- Cu6SnGe (P4/mmm): HSE06 bulk modulus 108 GPa
- Fe₅Ru₄Si₃ (Imm2), in the Fe₅Co₄Si₃ lattice: r²SCAN mean distance to the nearest neighbour 2.379 Å, mean distance from the Ru site to its 8 nearest neighbours 2.422 Å
- B2 CoGa, -0.75% isotropic strain within the (111) plane: r²SCAN density of states within about 0.2 eV of the Fermi level 0.611 states/eV per atom, mean Fermi velocity 2.664 10⁵ m/s, energy relative to the unstrained cell 1.631 meV/atom, mean in-plane stress, positive in tension -3.105 GPa
- BS₂SeY₄ (P2/m): HSE06 (remark: doubtful: it includes the strain energy of another functional's geometry) energy relative to the Cmmm order 44.54 meV/atom
- CdPbSeTe (P4/nmm), P = 4 GPa: r²SCAN median energy of the optical transitions 2.555 eV
- Pt₈Ti (I4/mmm), -0.5% [001] uniaxial strain: r²SCAN density of states within about 0.2 eV of the Fermi level 0.891 states/eV per atom, energy relative to the unstrained cell 0.192 meV/atom, uniaxial stress, positive in tension -0.809 GPa
- SiTa₈ (I4/mmm): r²SCAN volume 17.5 Å³/atom
- LaYMgAl (P4mm): PBEsol volume 26.3 Å³/atom
- MoS₂Te₂Zr (P6̄m2): rev-vdW-DF2 formation energy -0.90 eV/atom
- Al₁₂V (Im3̄): r²SCAN density of states within about 0.4 eV of the Fermi level 0.491 states/eV per atom
- Cu₅Ir₂Ni (Pmmm), in the NiAg₂Cu₅ lattice: PBEsol density of states within about 0.2 eV of the Fermi level 1.068 states/eV per atom
- Al₃Co₂Fe₇ (Immm), Immm atomic arrangement with 33% mixed pairs: PET-OMat-S (machine-learned potential) formation energy -0.24 eV/atom
- CrSe₈Zr₃ (P3̄m1): TM density of states within about 0.4 eV of the Fermi level 0.360 states/eV per atom, spin polarisation near the Fermi level 40.63 %, largest spin moment on one atom 2.792 μB
- Pt₃Se₇TeTi (Cm): BEEF-vdW (remark: doubtful: it relaxed to a cell whose proportions differ from the given one's by over 8%) volume 25.4 Å³/atom
- Ge₂LaPt₂Ti (P3̄m1), in the LaTiNi₂Ge₂ lattice: LAK density of states within about 0.2 eV of the Fermi level 0.520 states/eV per atom
- FrK2AgAu2As2 (C2/m): r2SCAN0 onset of strong absorption (10 per μm) 2.895 eV, reflectance at 589 nm 24.05 %, refractive index at 589 nm 2.925, extinction coefficient at 589 nm 0.002, refractive index at 193 nm 1.253, extinction coefficient at 193 nm 1.621